Simulation summary

- orthorhombic AgFe2S3 (Cmce, orthorhombic): r2SCAN+rVV10 (remark: doubtful: it includes the strain energy of another functional's geometry) E_f -0.2 eV atom⁻¹
- trigonal As2Hg (P-3m1, trigonal), (11-20) slab, 11.1 Å thick film: optB88-vdW (remark: doubtful: it includes the strain energy of another functional's geometry) surface energy σ 0.5 J/m^2
- hexagonal PtSiZr (P-62m, hexagonal): PET-MAD-S 1.6+D3(BJ) (machine-learned potential) elastic modulus C44 89.13 GPa, Poisson's ratio (Voigt–Reuss–Hill average) 0.298, vL (polycrystal) 5.145 km/s, transverse acoustic velocity vT in polycrystalline form 2.761 km/s, Debye temperature from elastic constants 362.6 K
- tetragonal LaPd4Se2 (P42/mnm, tetragonal), K_La defect, 1 of 4 replaced: PBEsol (remark: doubtful) substitution energy E_sub 2.7 eV